Computed values

We ran r2SCAN+rVV10 with HSE06 band edges on hexagonal BN(0001)/cubic PbS(100) and found that its valence offset (film less substrate) is -2.28 eV.

When rhombohedral KPrS₂(101̄4)/tetragonal InGaAs₂(100) [zincblende (110)] is calculated with r2SCAN+rVV10 with HSE06 band edges (remark: 4f levels left out), the valence offset (film less substrate) is -1.65 eV and the conduction offset (film less substrate) is 0.86 eV.

We ran r2SCAN+rVV10 with HSE06 band edges on NaCl-type NdN(100)/NaCl-type TmN(100) (remark: 4f levels left out) and found that its valence offset (film less substrate) is -0.09 eV and its conduction offset (film less substrate) is -0.53 eV.

When orthorhombic CaBr₂(110)/rhombohedral B(101̄1) is calculated with r2SCAN+rVV10 with HSE06 band edges, the valence offset (film less substrate) is -2.66 eV and the conduction offset (film less substrate) is 1.17 eV.